First-principles data

compound, space group, system, theory, remark, result
VB2, "I41/amd, no. 141", (110) surface plane, r2SCAN, -, surface energy 2.27 J/m²
ordered Ta0.5Nb0.5, "Cmmm, no. 65", (001) surface plane, r2SCAN, -, surface energy 2.67 J/m²
Mo2SiC, "P63/mmc, no. 194", -, r2SCAN, -, volume 12.8 Å³ per atom
Ta2Pb2O7, "C2/c, no. 15", (31-1) surface plane, r2SCAN+rVV10, -, surface energy 0.87 J/m²
CaBe2Ge2-type Ir2TbSi2, -, (112) surface plane, r2SCAN, -, surface energy 1.76 J/m²
LaY2O4HSe, "R-3m, no. 166", -, optB86b-vdW, -, energy of formation -3.02 eV per atom
ZnPtCoTa, "F-43m, no. 216", -, r2SCAN, -, volume 14.5 Å³ per atom
CaTi3O7, P21/m, -, r2SCAN, -, energy of formation -3.38 eV per atom
Sn2RhNiCo2Mn2, "P-4m2, no. 115", -, r2SCAN, -, density 9.28 g/cm³; energy above competing phases -1 meV/atom; cohesive energy 4.36 eV/atom; states at Fermi level 0.20 per eV per atom
BeAg2GeSe4, "I-4, no. 82", -, derived from a search for surface states (r2SCAN), may differ on a face or cut of like energy; a learned potential puts a cut that couldn't be used 0.08 J/m² lower, share of the crystal's semilocal gap that the face keeps 61 %
Fe6WTa6, "R-3m, no. 166", (10-17) surface plane, r2SCAN, -, work function 4.07 eV
Sc4CsAs2Te3, "P-6m2, no. 187", -, r2SCAN, -, energy of formation -1.49 eV per atom
Zr2N2Te, "P-3m1, no. 164", (01-12) surface plane, r2SCAN, -, surface energy 0.82 J/m²
GaCa4LiAs2Te3, "P2/m, no. 10", -, r2SCAN+rVV10, -, density 4.33 g/cm³; energy above competing phases 12 meV/atom; cohesive energy 3.92 eV/atom
BaRu2As2, P4/nmm, -, r2SCAN, -, density 8.12 g/cm³; energy above competing phases 295 meV/atom; cohesive energy 4.59 eV/atom; states at Fermi level 0.49 per eV per atom
skutterudite IrSb3, -, -, r2SCAN+rVV10, -, net moment 0.00 μB per atom
CsScOCN2, "P4/nmm, no. 129", (001) surface plane, r2SCAN+rVV10, -, ionization potential 2.85 eV
Ni9MnO10, C2/m, -, r2SCAN+U, -, shear modulus 103 GPa; Young's modulus 264 GPa
NbLiO2, "Cm, no. 8", -, HSE06, -, theoretical band gap 1.45 eV
Fe3MnAs8, "P2/m, no. 10", -, r2SCAN, -, bulk modulus 109 GPa
Mg4As2O, "I4/mmm, no. 139", -, HSE06, -, theoretical band gap 1.81 eV
Pb26CsSe26F, "Fm-3m, no. 225", -, r2SCAN, -, net moment 0.00 μB per atom
Hf15Ge16, "Cm, no. 8", -, PBEsol, -, volume 18.2 Å³ per atom
NbCsTeO6, "Ima2, no. 46", -, r2SCAN, -, net moment 0.00 μB per atom